tetragonal B2 Nb2 Ru5 Sn1 (space group P4/mbm) | r2SCAN | volume-normalized absorption cross section of a small nanosphere in water (400–700 nm) 7.8 μm²/μm³ | volume-normalized absorption cross section of a small nanosphere in water (700–1350 nm) 2.5 μm²/μm³